First-principles data

With DFT (r2SCAN), we obtain for RhGe in Pnma (face: (0 1 1), rich: Ge) a surface formation energy of the most stable termination of the (011) facet at the upper limit of the germanium chemical potential of 0.92 J m⁻² and a work function of the most stable (011) termination in the Ge-rich limit of 4.51 eV.